monoclinic Rb$_2$Np$_2$SnSe$_6$ (#12)
functional: r²SCAN+rVV10
electrons per atom (filled shells, Rb 4p): 6.0
band centre from the valence band top (filled shells, Rb 4p): -11.05 eV
electrons per atom (filled shells, Np 6d): 2.3
electrons per atom (filled shells, Np 5f): 3.9
band centre from the valence band top (filled shells, Np 5f): -1.17 eV
electrons per atom (filled shells, Sn 5s): 1.9

monoclinic Li$_2$PaF$_7$ (#15)
functional: r²SCAN shifted to the HSE06 gap
onset of direct absorption at 1 per μm: 6.42 eV
calculated onset above band gap: 0.00 eV
onset of direct absorption at 10 per μm: 6.46 eV
direct absorption at 589 nm: 0.00 per μm
efficiency of an ideal solar cell 0.5 μm thick by direct absorption: 0.0 %